Computed values

Crystal & System & Functional & Remark & Result \\
\hline
wurtzite AlN with a V_Al–O_N pair at the 180° (21-30) domain boundary & array of kinks spaced 2.5 cells apart on an IDB*, wall moves as the kinks move, defect of charge -2 with its members at (0.333, 0.667, 0) and (-0.333, 0.333, 0) of the non-polar parent cell, wall area 82 Å²/defect & PBEsol on r2SCAN+rVV10 geometries & not checked against measurements; uncorrected for its images' field, which can attract the wall & E$_{b}$ to the domain wall (positive if attractive) 0.569 eV; magnitude of ΔE between the domains on either side of the wall 0.000 eV \\
(Sc_Al)₂ complex at the 180° domain wall lying in the (21-30) plane of wurtzite AlN & array of kinks spaced 2.5 cells apart on an IDB*, wall moves as the kinks move, defect of charge 0 with its members at (0.333, 0.667, 0) and (-0.667, -0.333, 0) of the non-polar parent cell, wall area 123 Å²/defect & r2SCAN on r2SCAN+rVV10 geometries & not checked against measurements & E$_{b}$ to the domain wall (positive if attractive) 0.048 eV; magnitude of ΔE between the domains on either side of the wall 0.000 eV \\
Ce in place of Hf at the 180° domain wall on (100) in polar orthorhombic (Pca21) HfO2 & with the tetragonal pattern kept and the polar layers in register, charge 0, defect at (0, 0, 0) of the non-polar parent's cell, one defect per 51 Å² of wall & LDA on r2SCAN+rVV10 geometries & not checked against measurements; the fixed cell favours places midway through a step & E$_{b}$ to the domain wall (positive if attractive) 0.106 eV \\
F in place of O at the 180° domain wall on (100) in polar orthorhombic (Pca21) Hf0.5Zr0.5O2 & with the tetragonal pattern reversed and the polar layers in register, cations ordered in planes that alternate along c, charge +1, defect at (0.25, 0.75, 0.25) of the non-polar parent's cell, 3-fold O site, one defect per 51 Å² of wall & PBEsol on r2SCAN+rVV10 geometries & not checked against measurements; uncorrected for its images' field, which can attract the wall & E$_{b}$ to the domain wall (positive if attractive) 0.273 eV; magnitude of ΔE between the domains on either side of the wall 0.005 eV \\
Zr replacing Ti at the 180° (110) DW in tetragonal-phase PbTiO$_{3}$ & under SrTiO$_{3}$ epitaxial constraint on a and b, charge state 0, defect at (0.5, 0.5, 0.5) in paraelectric-cell coordinates, wall area per defect 91 Å² & PBEsol on r2SCAN+rVV10 geometries & not checked against measurements & E$_{b}$ to the domain wall (positive if attractive) 0.077 eV; magnitude of ΔE between the domains on either side of the wall 0.000 eV \\
N vacancy at the 180° domain wall on (21-30) in wurtzite AlN & IDB* with kinks every 2½ cells, wall stepping by motion of these kinks, -2% biaxial strain perpendicular to the polar axis, charge state +1, one defect per 81 Å² of wall area & r2SCAN on r2SCAN+rVV10 geometries & not checked against measurements; uncorrected for its images' field, which can attract the wall & E$_{b}$ to the domain wall (positive if attractive) 0.274 eV; magnitude of ΔE between the domains on either side of the wall 0.000 eV \\
paired Sc_Al and O_N substituents at the 180° DW on (21-30) in wz-AlN & array of kinks spaced 2.5 cells apart on an IDB*, wall moves as the kinks move, defect of charge +1 with its members at (0.333, 0.667, 0) and (0.333, 0.667, -0.5) of the non-polar parent cell, wall area 82 Å²/defect & HSE06 on r2SCAN+rVV10 geometries & not checked against measurements; uncorrected for its images' field, which can attract the wall & E$_{b}$ to the domain wall (positive if attractive) 0.100 eV; magnitude of ΔE between the domains on either side of the wall 0.289 eV \\
Yb dopant on the Al sublattice at the (21-30)-plane 180° domain wall in wurtzite AlN & IDB* wall with one kink per 2.5 unit cells, moving by kink propagation, q = 0, wall area per defect 82 Å² & r2SCAN+rVV10 & not checked against measurements & E$_{b}$ to the domain wall (positive if attractive) 0.045 eV; magnitude of ΔE between the domains on either side of the wall 0.000 eV \\
vacancy of Li at the 180° domain wall on (11-20) in R3c LiTaO3 & for the Y wall, with a charge--1 defect at (0.25, 0.25, 0.25) in rhombohedral coordinates of the non-polar parent and a wall defect density of 1 per 81 Å² & HSE06 on r2SCAN+rVV10 geometries & not checked against measurements; uncorrected for its images' field, which can attract the wall & E$_{b}$ to the domain wall (positive if attractive) 0.057 eV; magnitude of ΔE between the domains on either side of the wall 0.002 eV \\
vacancy on the O sublattice at the 180° ferroelectric domain wall on (010) in polar orthorhombic (Pca2₁) HfO$_{2}$ & with the tetragonal pattern reversed and the polar layers in register, which is locally Pbca, at +1% biaxial strain across the polar axis, charge +2, defect at (0.25, 0.25, 0.25) of the non-polar parent's cell, 4-fold O site, one defect per 53 Å² of wall & PBEsol on r2SCAN+rVV10 geometries & not checked against measurements; uncorrected for its images' field, which can attract the wall & E$_{b}$ to the domain wall (positive if attractive) 0.000 eV; magnitude of ΔE between the domains on either side of the wall 0.000 eV \\
Sc dopant on the Hf site at the 180° (100) domain wall in orthorhombic Pca2_1 Hf$_{0.5}$Zr$_{0.5}$O$_{2}$ & with the tetragonal pattern reversed and the polar layers in register, cations ordered in planes that alternate along c, charge -1, defect at (0, 0, 0) of the non-polar parent's cell, one defect per 51 Å² of wall & r2SCAN on r2SCAN+rVV10 geometries & not checked against measurements; uncorrected for its images' field, which can attract the wall & E$_{b}$ to the domain wall (positive if attractive) 0.060 eV; magnitude of ΔE between the domains on either side of the wall 0.005 eV \\
interstitial proton attached to O at the 180° domain wall lying in the (010) plane of the polar o-phase (Pca2₁) of HfO$_{2}$ & Pbca-type wall with reversed tetragonal displacements and in-register polar layers, defect of charge +1 at fractional coordinates (0.25, 0.75, 0.25) of the nonpolar parent, 3-fold oxygen site, wall area per defect 53 Å² & HSE06 on r2SCAN+rVV10 geometries & not checked against measurements; uncorrected for its images' field, which can attract the wall & E$_{b}$ to the domain wall (positive if attractive) 0.014 eV; magnitude of ΔE between the domains on either side of the wall 0.005 eV \\
Nb in place of Ti at the 180° domain wall on (100) in tetragonal PbTiO3 & with a and b clamped to SrTiO3, charge +1, defect at (0.5, 0.5, 0.5) of the non-polar parent's cell, one defect per 145 Å² of wall & r2SCAN on r2SCAN+rVV10 geometries & not checked against measurements; uncorrected for its images' field, which can attract the wall & E$_{b}$ to the domain wall (positive if attractive) 0.034 eV; magnitude of ΔE between the domains on either side of the wall 0.000 eV \\
proton bound to O at the 180° domain wall on (11-20) in R3c LiNbO3 & for the Y wall, with a charge-+1 defect at (0.875, 0.25, 0.625) in rhombohedral coordinates of the non-polar parent and a wall defect density of 1 per 82 Å² & HSE06 on r2SCAN+rVV10 geometries & not checked against measurements; uncorrected for its images' field, which can attract the wall & E$_{b}$ to the domain wall (positive if attractive) 0.027 eV; magnitude of ΔE between the domains on either side of the wall 0.001 eV \\
F in place of O at the 180° domain wall on (100) in tetragonal PbTiO3 & with a and b clamped to SrTiO3, charge +1, defect at (0.5, 0, 0.5) of the non-polar parent's cell, one defect per 65 Å² of wall & HSE06 on r2SCAN+rVV10 geometries & not checked against measurements; uncorrected for its images' field, which can attract the wall & E$_{b}$ to the domain wall (positive if attractive) 0.104 eV; magnitude of ΔE between the domains on either side of the wall 0.001 eV \\
positively charged hydrogen interstitial bound to N at the 180° domain wall on the (10-10) plane of wurtzite AlN & zigzag-type IDB*, defect charge state +1, defect coverage of one per 185 Å² of wall & LDA on r2SCAN+rVV10 geometries & not checked against measurements; uncorrected for its images' field, which can attract the wall & E$_{b}$ to the domain wall (positive if attractive) 0.576 eV; magnitude of ΔE between the domains on either side of the wall 0.000 eV \\
a vacancy of O at the 180° domain wall on (010) in polar orthorhombic (Pca21) Hf0.5Zr0.5O2 & with the tetragonal pattern reversed and the polar layers in register, which is locally Pbca, cations ordered in planes that alternate along c, at +1% biaxial strain across the polar axis, charge 0, defect at (0.25, 0.75, 0.25) of the non-polar parent's cell, 3-fold O site, one defect per 53 Å² of wall & r2SCAN+rVV10 & not checked against measurements & E$_{b}$ to the domain wall (positive if attractive) 0.012 eV; magnitude of ΔE between the domains on either side of the wall 0.000 eV \\
Ti dopant on the Al sublattice at the (11-20)-plane 180° domain wall in wurtzite AlN & IDB in the armchair configuration, defect charge q = +1, DW area of 107 Å² per defect & LDA on r2SCAN+rVV10 geometries & not checked against measurements; uncorrected for its images' field, which can attract the wall & E$_{b}$ to the domain wall (positive if attractive) 0.096 eV; magnitude of ΔE between the domains on either side of the wall 0.000 eV \\
Bi replacing Ba at the 180° (100) DW in tetragonal-phase BaTiO$_{3}$ & under SrTiO$_{3}$ epitaxial constraint on a and b, charge state +1, defect at (0, 0, 0) in paraelectric-cell coordinates, wall area per defect 65 Å² & LDA on r2SCAN+rVV10 geometries & not checked against measurements; the defect partly reverses its neighbours; uncorrected for its images' field, which can attract the wall & E$_{b}$ to the domain wall (positive if attractive) 0.001 eV; magnitude of ΔE between the domains on either side of the wall 0.000 eV \\
Al in place of Hf paired with a vacancy of O at the 180° domain wall on (010) in polar orthorhombic (Pca21) Hf0.5Zr0.5O2 & with the tetragonal pattern kept and the polar layers in register, cations ordered in planes that alternate along c, charge +1, defect at (0, 0, 0) and (0.25, -0.25, 0.25) of the non-polar parent's cell, 3-fold O site, one defect per 53 Å² of wall & LDA on r2SCAN+rVV10 geometries & not checked against measurements; the defect partly reverses its neighbours; the wall slides freely from some places; uncorrected for its images' field, which can attract the wall & E$_{b}$ to the domain wall (positive if attractive) 0.330 eV \\
Ti dopant on the Zr site at the 180° (010) domain wall in orthorhombic Pca2_1 ZrO$_{2}$ & DW type: tetragonal pattern conserved with no polar-layer offset, charge: 0, defect position in nonpolar parent cell: (0, 0, 0), DW area per defect: 54 Å² & r2SCAN+rVV10 & not checked against measurements & E$_{b}$ to the domain wall (positive if attractive) 0.165 eV; magnitude of ΔE between the domains on either side of the wall 0.000 eV \\
C dopant on the N sublattice at the (10-10)-plane 180° domain wall in wurtzite AlN & zigzag-type IDB*, defect charge state -1, defect coverage of one per 93 Å² of wall & HSE06 on r2SCAN+rVV10 geometries & not checked against measurements; uncorrected for its images' field, which can attract the wall & E$_{b}$ to the domain wall (positive if attractive) 0.031 eV; magnitude of ΔE between the domains on either side of the wall 0.000 eV \\
Lu dopant on the Al sublattice at the (21-30)-plane 180° domain wall in wurtzite AlN & IDB* wall with one kink per 2.5 unit cells, moving by kink propagation, q = 0, wall area per defect 82 Å² & PBEsol on r2SCAN+rVV10 geometries & not checked against measurements & E$_{b}$ to the domain wall (positive if attractive) 0.045 eV; magnitude of ΔE between the domains on either side of the wall 0.000 eV \\
N in place of O at the 180° domain wall on (100) in polar orthorhombic (Pca21) Hf0.5Zr0.5O2 & with the tetragonal pattern kept and the polar layers in register, cations ordered in planes that alternate along c, charge -1, defect at (0.25, 0.25, 0.25) of the non-polar parent's cell, 4-fold O site, one defect per 51 Å² of wall & PBEsol on r2SCAN+rVV10 geometries & not checked against measurements; the fixed cell favours places midway through a step; uncorrected for its images' field, which can attract the wall & E$_{b}$ to the domain wall (positive if attractive) -0.018 eV \\
Ta dopant on the Al sublattice at the (21-30)-plane 180° domain wall in wurtzite AlN & IDB* wall with one kink per 2.5 unit cells, moving by kink propagation, q = +2, wall area per defect 82 Å² & LDA on r2SCAN+rVV10 geometries & not checked against measurements; uncorrected for its images' field, which can attract the wall & E$_{b}$ to the domain wall (positive if attractive) 0.105 eV; magnitude of ΔE between the domains on either side of the wall 0.000 eV \\
lanthanum replacing hafnium paired with a vacancy of oxygen at the 180-degree domain wall on (100) in polar orthorhombic (Pca21) HfO$_{2}$ & with the tetragonal pattern reversed and the polar layers in register, charge +1, defect at (0, 0, 0) and (0.25, -0.25, -0.25) of the non-polar parent's cell, 3-fold O site, one defect per 51 Å² of wall & LDA on r2SCAN+rVV10 geometries & not checked against measurements; the wall slides freely from some places; the wall is held partway through a step, so it depends on the defects' spacing; uncorrected for its images' field, which can attract the wall & E$_{b}$ to the domain wall (positive if attractive) 0.871 eV \\
La dopant on the Zr site at the 180° (100) domain wall in orthorhombic Pca2_1 ZrO$_{2}$ & with the tetragonal pattern reversed and the polar layers in register, charge -1, defect at (0, 0, 0) of the non-polar parent's cell, one defect per 51 Å² of wall & PBEsol on r2SCAN+rVV10 geometries & not checked against measurements; uncorrected for its images' field, which can attract the wall & E$_{b}$ to the domain wall (positive if attractive) 0.334 eV; magnitude of ΔE between the domains on either side of the wall 0.001 eV \\
a vacancy of O at the 180° domain wall on (100) in polar orthorhombic (Pca21) ZrO2 & with the tetragonal pattern reversed and the polar layers in register, charge 0, defect at (0.25, 0.75, 0.25) of the non-polar parent's cell, 3-fold O site, one defect per 51 Å² of wall & PBEsol on r2SCAN+rVV10 geometries & not checked against measurements; the wall slides freely from some places & E$_{b}$ to the domain wall (positive if attractive) 0.341 eV \\
Cr in place of Ga at the 180° domain wall on (10-10) in wurtzite GaN & the zigzag inversion boundary IDB*, charge 0, one defect per 99 Å² of wall & LDA on r2SCAN+rVV10 geometries & not checked against measurements; one structure has almost no gap & E$_{b}$ to the domain wall (positive if attractive) 0.285 eV; magnitude of ΔE between the domains on either side of the wall 0.001 eV \\
Na in place of Pb at the 180° domain wall on (100) in tetragonal PbTiO3 & with a and b clamped to SrTiO3, charge -1, defect at (0, 0, 0) of the non-polar parent's cell, one defect per 65 Å² of wall & r2SCAN+rVV10 & not checked against measurements; uncorrected for its images' field, which can attract the wall & E$_{b}$ to the domain wall (positive if attractive) 0.106 eV; magnitude of ΔE between the domains on either side of the wall 0.000 eV \\
N dopant on the O site at the 180° (100) domain wall in orthorhombic Pca2_1 HfO$_{2}$ & with the tetragonal pattern reversed and the polar layers in register, charge -1, defect at (0.25, 0.25, 0.25) of the non-polar parent's cell, 4-fold O site, one defect per 51 Å² of wall & r2SCAN on r2SCAN+rVV10 geometries & not checked against measurements; uncorrected for its images' field, which can attract the wall & E$_{b}$ to the domain wall (positive if attractive) -0.008 eV; magnitude of ΔE between the domains on either side of the wall 0.002 eV \\
Sc in place of Hf at the 180° domain wall on (100) in polar orthorhombic (Pca21) HfO2 & with the tetragonal pattern kept and the polar layers in register, charge -1, defect at (0, 0, 0) of the non-polar parent's cell, one defect per 51 Å² of wall & HSE06 on r2SCAN+rVV10 geometries & not checked against measurements; the fixed cell favours places midway through a step; uncorrected for its images' field, which can attract the wall & E$_{b}$ to the domain wall (positive if attractive) 0.008 eV \\